DFT results

## Mg4ZnCd3In4 (space group P-43m)
PET-OMat-S (machine-learned potential) results
B_0: 43 GPa

## TiSn3S5Se3 (space group P3m1)
rVV10 results
B_0: 36 GPa

## Nb6CN2 (space group P-31m)
SevenNet-0 (machine-learned potential) results
B_0: 256 GPa

## Ba2Mn2Ni2SbAs3 (space group C2)
GGA-PBEsol results
B_0: 62 GPa

## WHfO4 (space group Imm2)
GGA-PBEsol results
B_0: 135 GPa

## WTaAl10 (space group P312)
GGA-PBEsol results
B_0: 125 GPa

## TaRuAs (space group F-43m)
GGA-PBEsol results
B_0: 210 GPa

## AuAg4In (space group P3m1)
PET-OMAD-S (machine-learned potential) results
B_0: 106 GPa

## BaTaNO2 (space group P4mm)
SevenNet-l3i5 (machine-learned potential) results
B_0: 125 GPa

## HfTa3CN3 (space group Pm-3m)
r²SCAN results
B_0: 333 GPa

## MnAgZnIn (space group P4mm)
GGA-PBEsol results
remark: doubtful: it relaxed to a cell whose proportions differ from the given one's by over 8%
B_0: 87 GPa

## MgAg2SnSe4 (space group I-42m)
GGA-PBEsol results
B_0: 52 GPa

## RbCdSbBr2Cl4 (space group C2)
PET-OMat-S+D3(BJ) (machine-learned potential) results
B_0: 15 GPa

## Y2Rh (space group Fm-3m)
GGA-PBEsol results
B_0: 76 GPa

## YScCS (space group P6_3mc)
PET-MAD-S 1.6 (machine-learned potential) results
B_0: 106 GPa

## Zr4S7Te (space group R3m)
PET-OMat-S (machine-learned potential) results
B_0: 38 GPa

## Ni2MnCu (space group C2/c)
PET-OMat-S (machine-learned potential) results
remark: not the ground state
B_0: 143 GPa

## MgIn2GeN4 (space group Pm)
SevenNet-0 (machine-learned potential) results
B_0: 124 GPa

## Cd5MgS4Te2 (space group P3m1)
PET-OMat-S (machine-learned potential) results
B_0: 45 GPa

## Fe2Pt3Co (space group C2/m)
GGA-PBEsol results
B_0: 235 GPa

## AuPbSb (space group F-43m)
HSE results
B_0: 67 GPa

## CsRbHCl (space group R3m)
DFT-LDA results
B_0: 15 GPa

## Ba2CaSe3 (space group P-3m1)
PET-OMAD-S (machine-learned potential) results
B_0: 42 GPa

## TaCoAl5 (space group P4/mmm)
EAM (force field) results
remark: doubtful: it relaxed to a cell whose proportions differ from the given one's by over 8%
B_0: 66 GPa

## ZrSi2Ge (space group I4/mmm)
PET-OMAD-S (machine-learned potential) results
B_0: 120 GPa

## Hf3NbRu2 (space group I-4m2)
r²SCAN results
B_0: 171 GPa

## Hf2MoAu (space group P4/mmm)
HSE results
B_0: 154 GPa

## Cd2Zn5STe6 (space group R3m)
GGA-PBEsol results
B_0: 49 GPa

## Zr3O2S (space group P6_3/mmc)
GGA-PBEsol results
B_0: 193 GPa

## InGeSn4Te6 (space group C2/m)
PET-OMat-S (machine-learned potential) results
B_0: 38 GPa

## Hf3Zr3As3PN2 (space group Cm)
GGA-PBEsol results
B_0: 166 GPa

## Sn3C5 (space group P-43m)
GGA-PBEsol results
B_0: 168 GPa